Computed values

| formula | symmetry | case | method | remark | result |
|---|---|---|---|---|---|
| HfZr2 | I4/mmm, no. 139 | - | DFT-PBEsol | - | ρ(300 K) 35.1 μΩ cm |
| Ta2Mo3 | Fmmm, no. 69 | - | rev-vdW-DF2 | - | V/N 16.5 Å^3/atom |
| TaN | P-62m, no. 189 | at 6 GPa | HISS | - | electronic density of states near the Fermi level (within about 0.2 eV) 0.058 states/eV per atom |
| BiY3Se6 | Pm, no. 6 | - | rVV10 | - | ΔEf -1.47 eV per atom |
| MgZn3O4 | P-43m, no. 215 | at 6 GPa | DFT-PBEsol | - | V/N 11.4 Å^3/atom |
| MnCoB | Ima2, no. 46 | - | DFT-PBEsol | - | compression modulus 275 GPa |
| RbPtF6 | R-3m, no. 166 | - | SevenNet-l3i5 (machine-learned potential) | doubtful: the cell's symmetry or starting geometry may have kept it from a lower structure | V/N 17.0 Å^3/atom |
| Ca4CdCuO6 | C2/m | - | DFT-r2SCAN | - | average bond length from Cu to its 4 closest atoms 1.932 Å; average bond length from Cd to its 4 closest atoms 2.125 Å |
| TiFe4Pd | F-43m, no. 216 | - | DFT-r2SCAN | doubtful | V/N 13.2 Å^3/atom |
| Cd2HgSeTe2 | Imm2, no. 44 | - | DFT-PBEsol | - | ΔEf -0.33 eV per atom |
| HfZrVN3 | P63mc, no. 186 | - | DFT-PBEsol | - | stiffness matrix element C33 567.0 GPa; stiffness matrix element C44 119.6 GPa; ν_VRH 0.269; polycrystalline longitudinal elastic wave velocity vl 7.145 km s⁻¹; S-wave velocity of the polycrystalline material 4.016 km s⁻¹; elastic Debye temperature θD 607.0 K |
| Zn3InAl | P63mc, no. 186 | - | PET-OMat-S (machine-learned potential) | - | stiffness matrix element C44 8.39 GPa; ν_VRH 0.399; polycrystalline longitudinal elastic wave velocity vl 3.376 km s⁻¹; S-wave velocity of the polycrystalline material 1.385 km s⁻¹; elastic Debye temperature θD 177.4 K |